DFT results

SevenNet-l3i5 (machine-learned potential) predicts that LaScPt₂Ge₂ (space group P3̄m1) has a Hill shear modulus of 27.98 GPa, an isotropic Young's modulus in the Voigt–Reuss–Hill (VRH) scheme of 77.23 GPa, an elastic stiffness coefficient c11 of 183.3 GPa, an elastic stiffness coefficient c12 of 122.0 GPa, an elastic stiffness coefficient c13 of 73.75 GPa and an elastic stiffness coefficient c33 of 115.9 GPa.
GGA-PBEsol gives aluminium monoselenide (space group Pnnm) a mean atomic volume of 26.1 Å³ per atom.